First-principles data

## NiSi (space group Pnma), oxygen displaced off-center from the silicon lattice site
GGA-PBEsol results
remark: not checked against measurements
relative formation energy of O (most stable site = 0) under extreme Si-rich conditions, at which a native defect forms at no energy cost: 3.83 eV
relative formation energy of O (most stable site = 0) at chemical potentials midway between the two limits: 1.76 eV

## ScAl (space group Pm-3m), nearest-neighbor v(Al)–O(i) pair
GGA-PBEsol results
remark: not checked against measurements
relative formation energy of O (most stable site = 0) under extreme Sc-rich conditions, at which a native defect forms at no energy cost: 0.02 eV
relative formation energy of O (most stable site = 0) under extreme Al-rich conditions, at which a native defect forms at no energy cost: 0.98 eV
relative formation energy of O (most stable site = 0) at chemical potentials midway between the two limits: 0.50 eV